Simulation summary

formula & space group & theory & result \\
\hline
TaBeB & P$\bar{6}$m2 & PBEsol with the coupling to phonons & Sommerfeld coefficient 0.39 mJ/(mol K²) \\
Ba2SbI & R-3m & HSE & calculated band gap 1.53 eV \\
RbCu$_{2}$TaTe$_{4}$ & Ama2 & r²SCAN+rVV10 & maximum Brillouin figure of merit n⁷p²/(ρv) 3046.6 10⁻⁹ m² s/kg; pressure coefficient of the mean refractive index 90.17 10⁻³ per GPa; maximum acousto-optic figure of merit M$_{2}$ for longitudinal waves 620.47 10⁻¹⁵ s³/kg \\
NaAgCdS$_{2}$ & P3m1 & r²SCAN & low-frequency dielectric constant 13.8 \\
Cs2LiTlF6 & Fm-3m & r²SCAN & formation enthalpy -2.68 eV/atom \\
Ca$_{2}$SbBr & R$\bar{3}$m & r²SCAN+rVV10 & volume 31.4 Å3/atom \\
Cr$_{3}$GaN & P$\bar{4}$m2 & r²SCAN & volume 12.5 Å3/atom \\
Li2GeF6 & P42/mnm & r²SCAN+rVV10 & frequency of the softest optical mode at the Brillouin-zone center 63 1/cm; ω$_{max}$(Γ) with LO–TO splitting 691 1/cm \\
potassium hexafluorocobaltate(III) & Fm$\bar{3}$m & r²SCAN & total magnetic moment per atom 0.00 μB/atom \\
KZnP & P63/mmc & r²SCAN & calculated density 3.10 g/cm3; formation energy with respect to competing phases -106 meV atom⁻¹; cohesive energy 2.50 eV/atom \\
potassium fluorogermanate & P$\bar{3}$m1 & r²SCAN+rVV10 & frequency of the softest optical mode at the Brillouin-zone center 93 1/cm; ω$_{max}$(Γ) with LO–TO splitting 652 1/cm \\
Tl$_{2}$HgGeTe$_{4}$ & I$\bar{4}$2m & r²SCAN+rVV10 & formation enthalpy -0.24 eV/atom \\
Au$_{2}$TiAl & Fm$\bar{3}$m & GGA-PBEsol & pressure derivative of the highest zone-centre vibrational frequency 3.73 cm⁻¹ per GPa; Grüneisen parameter γ of the highest Γ-point mode 2.61; Raman pressure coefficient ∂ω/∂p (highest-frequency Raman line) 1.51 cm⁻¹ per GPa; minimum Grüneisen parameter of zone-center modes above 50 cm⁻¹ 2.61; hydrostatic bulk modulus 157 GPa; maximum phonon frequency ω$_{max}$ at the Gamma point (no NAC) 224 1/cm \\
potassium zirconium fluoride & C2/c & r²SCAN+rVV10 & elastic shear modulus 25 GPa; elastic modulus (E) 63 GPa \\
SrAgP & P6$_{3}$/mmc & r²SCAN & formation enthalpy -0.89 eV/atom \\
potassium plumbate & Cmc2$_{1}$ & r²SCAN & high-frequency dielectric constant ε$_{∞}$ (r2SCAN) 3.35 \\